Calculated properties

Crystal & Space group & System & Theory & Remark & Result \\
\hline
cubic Ni3Al & Pm-3m & random substitution of aluminum by nickel, starting from ferromagnetic order, with defects on 23% of aluminum positions, or 5.8 out of 100 sites in the crystal & r2SCAN on PBEsol geometries & any ferromagnetism of this host is weak, and may not be real; this functional tends to overestimate metals' moments & magnetic moment magnitude averaged over atoms 0.37 Bohr magnetons; largest local magnetic moment magnitude 0.89 Bohr magnetons \\
amorphous phase of Ni72Al18N10 & - & melt-quenched, ferromagnetic initial moments & LDA on PBEsol geometries & a learned potential made the glass & mean site moment size 0.00 Bohr magnetons; largest atomic moment (magnitude) 0.00 Bohr magnetons \\
orthorhombic Al2Ti & Cmmm & anti-site disordering, S = -0.01, where S = 1 is full order and S = 0 a random alloy, magnetic moments started ferromagnetic & r2SCAN on PBEsol geometries & this functional tends to overestimate metals' moments; relaxed without spin & magnetic moment magnitude averaged over atoms 0.05 Bohr magnetons; largest local magnetic moment magnitude 0.71 Bohr magnetons \\
cubic CoSi & P213 & randomly located carbon interstitial defects (C_i), 3.1 defects per 100 lattice sites, initialized ferromagnetically & r2SCAN on PBEsol geometries & the interstitials may not be on their most stable site; this functional tends to overestimate metals' moments & magnetic moment magnitude averaged over atoms 0.01 Bohr magnetons; largest local magnetic moment magnitude 0.50 Bohr magnetons \\
orthorhombic Co2Si & Pnma & random distribution of cobalt vacancies, starting from ferromagnetic order, with defects on 9% of cobalt positions, or 6.2 out of 100 sites in the crystal & LDA on PBEsol geometries & any ferromagnetism of this host is weak, and may not be real & magnetic moment magnitude averaged over atoms 0.02 Bohr magnetons; largest local magnetic moment magnitude 0.25 Bohr magnetons \\
cubic RuAl & Pm-3m & random substitution of aluminum by ruthenium, starting from ferromagnetic order, with defects on 24% of aluminum positions, or 11.8 out of 100 sites in the crystal & LDA on PBEsol geometries & - & magnetic moment magnitude averaged over atoms 0.05 Bohr magnetons; largest local magnetic moment magnitude 1.16 Bohr magnetons \\